Crystal & Case & Method & Remark & Result \\
\hline
a-Si$_3$N$_4$ with 4.3 NH$_2$/nm² and 4.3 NH/nm² & reaction N-H* + AlH3(NMe3) → N-AlH2(NMe3)* + H2 (AlH3(NMe3) = trihydrido(trimethylamine)aluminium), 1.16 nm² periodic slab, gas held at 10 Pa & transition-state theory on r²SCAN+rVV10 & this method missed its lab check on sticking probabilities; its edge-sharing tetrahedra may be unusually reactive; one patch of a glass that a learned potential made; the slab has a lower form; with estimated vibrations & log10 of the first-order pre-exponential factor for reaction of the adsorbed species in s⁻¹ at 250 °C 13.8; log10 of the first-order rate constant for reaction of the adsorbed species, in s⁻¹, at 250 °C 3.2 \\
GaN & As$_{\mathrm{N}}$ center, charge +1, spin 1/2, about C1 symmetry, nucleus: Ga with 4 N at 1.96 to 1.97 Å, 3.27 Å from the atom with the most spin & r²SCAN on HSE06 geometries & - & net unpaired spin inside the atomic Voronoi polyhedron -0.001 electrons \\